Simulation summary

compound; case; method; remark; ⟨d⟩ of the stretching bonds [Å]; axial component of the bond's Cartesian interatomic force constant [eV/Å²]; assigned motion's contribution to the vibrational band [%]
amorphous SiO2 with 4.1 OH per nm²; "band of the Ru-C stretch of CH bonded to two C and Ru (the lower in wavenumber of 2 such; one mode per cell) at the reacting site before the step O-H* + O-Ru(EtCp)* → (O)2Ru* + EtCpH (earlier: Ru(EtCp)(dmpd) binds at O-H and loses dmpd as Hdmpd; dmpd = 2,4-dimethylpentadienyl), 1.5 nm² cell"; r²SCAN+rVV10; one small patch, and a learned potential made the glass; 2.117; 8.7; 56